formula, symmetry, method, remark, result
RhCo2Ni, P4mm, SevenNet-l3i5 (machine-learned potential), -, VRH shear modulus G 80.17 GPa; aggregate Young's modulus Y (VRH) 214.5 GPa; elastic stiffness coefficient c11 376.2 GPa; elastic stiffness coefficient c12 102.8 GPa; elastic stiffness coefficient c13 197.1 GPa; elastic stiffness coefficient c33 243.1 GPa
Ni-Ag-Cu-Al compound NiAg₃Cu₂Al₈, "Pm, #6", SevenNet-0 (machine-learned potential), doubtful: it relaxed to a cell whose proportions differ from the given one's by over 8%, VRH shear modulus G 11.56 GPa; aggregate Young's modulus Y (VRH) 32.56 GPa; highest Gamma-point phonon wavenumber of the calculated cell 349.1 cm⁻¹; excess enthalpy over a mechanical mixture of R3m Ag₂CuAl₄ and R3m Ni₂CuAl₄ 0.028 meV per atom; Poisson's ratio ν_H in the Hill approximation 0.408; isotropic aggregate V_P 3.688 km s⁻¹
iron boride (Fe₃B₂), "P4/mbm, #127", PET-OMat-S (machine-learned potential), -, VRH shear modulus G 115.2 GPa; aggregate Young's modulus Y (VRH) 294.1 GPa; elastic stiffness coefficient c11 356.3 GPa; elastic stiffness coefficient c12 141.4 GPa; elastic stiffness coefficient c13 175.6 GPa; elastic stiffness coefficient c33 285.1 GPa
zinc tin oxide (Zn₆SnO₈), "Fm3̄m, #225", SevenNet-l3i5 (machine-learned potential), -, VRH shear modulus G 48.97 GPa; aggregate Young's modulus Y (VRH) 131.5 GPa; elastic stiffness coefficient c11 181.1 GPa; elastic stiffness coefficient c12 117.7 GPa; elastic stiffness coefficient c44 65.53 GPa; highest Gamma-point phonon wavenumber of the calculated cell 543.5 cm⁻¹